At the DD-PBE0 on HSE06 geometries level, a missing Zn atom (VZn) in B4 zinc(II) oxide (charge +1, spin 3/2, about C3v symmetry, nucleus: Zn with 4 O at 1.96 to 1.98 Å, 3.58 Å from the atom with the most spin, mean of 3 alike) shows a zinc-67 nuclear quadrupole coupling constant (NQCC) of -1.80 MHz and a ∫(ρ↑ − ρ↓) dV over the atom's Voronoi cell of -0.001 electrons.
At the PBEsol on HSE06 geometries level, a Fe substitutional on Ga (FeGa) in IGZO (InGaZnO$_{4}$) (P2/m, monoclinic) (Ga and Zn ordered in rows, charge 0, spin 5/2, about Cs symmetry, nucleus: Zn with 4 O at 1.97 to 2.00 Å, 3.32 Å from the atom with the most spin, mean of 2 alike) shows a zinc-67 nuclear quadrupole coupling constant (NQCC) of -5.62 MHz and a ∫(ρ↑ − ρ↓) dV over the atom's Voronoi cell of 0.013 electrons.